Na6PBi [R-3m, rhombohedral], +1.2% isotropic strain within the (0001) plane
functional: mBJ
calculated smallest direct gap: 1.132 eV

Sn2ZrNbO6 [R3m, rhombohedral]
functional: MACE-MPA-0 (machine-learned potential)
elastic constant C44: 16.03 GPa